DFT results

LAK on r²SCAN geometries gives an In atom (bonded to 5 O; 3.47 Å from the defect) at an O vacancy (charge 0; the missing O was bonded to 2 Ga and 1 Zn; nearest metals Ga at 1.5 Å, Ga at 1.7 Å, Zn at 2.1 Å, Ga at 3.2 Å and In at 3.5 Å) in amorphous In-Ga-Zn oxide (In:Ga:Zn = 10:1:1) (remark: such values missed their lab check, which had only other elements; a learned potential made the glass; it may ionize in a larger cell) a C_Q (e²qQ/h) of ¹¹⁵In of -243 MHz.
DFT-r2SCAN gives an In atom (bonded to 5 O; 3.55 Å from the defect) at an O vacancy (charge 0; the missing O was bonded to 2 In and 1 Ga; nearest metals In at 1.9 Å, In at 2.1 Å, Ga at 2.2 Å, In at 3.6 Å and In at 3.6 Å) in a-In-Ga-O (cation ratio In:Ga = 2:1) (remark: such values missed their lab check, which had only other elements; a learned potential made the glass; it may ionize in a larger cell) a C_Q (e²qQ/h) of ¹¹⁵In of 228 MHz and an EFG tensor asymmetry of 0.50.